Calculated properties

Crystal  Symmetry  Method  Result
calcium vanadium oxide CaVO3  P-1  r2SCAN+U  Ca-site V_zz 1.43 ×10²¹ V/m²; EFG asymmetry parameter η at the Ca site 0.99; magnitude of C_Q(Ca) 1.41 MHz; highest nuclear quadrupole resonance frequency of calcium 0.271 MHz; V-site V_zz 3.43 ×10²¹ V/m²; EFG asymmetry parameter η at the V site 0.94
CuIn2Se3S  P1  r2SCAN+rVV10  Cu-site V_zz -2.24 ×10²¹ V/m²; EFG asymmetry parameter η at the Cu site 0.69; magnitude of C_Q(Cu) 11.9 MHz; highest nuclear quadrupole resonance frequency of copper 6.42 MHz; S-site V_zz -8.32 ×10²¹ V/m²; EFG asymmetry parameter η at the S site 0.39
Ca2ZnAl7 intermetallic  P-4m2  DFT (r2SCAN)  Ca-site V_zz 0.96 ×10²¹ V/m²; EFG asymmetry parameter η at the Ca site 0.13; magnitude of C_Q(Ca) 0.947 MHz; highest nuclear quadrupole resonance frequency of calcium 0.203 MHz; Zn-site V_zz -2.74 ×10²¹ V/m²; EFG asymmetry parameter η at the Zn site 0.00
Ca3PtSn3Bi2 intermetallic  P-62m  r2SCAN+rVV10  Bi-site V_zz -71.5 ×10²¹ V/m²; EFG asymmetry parameter η at the Bi site 0.00; magnitude of C_Q(Bi) 729 MHz; highest nuclear quadrupole resonance frequency of bismuth 122 MHz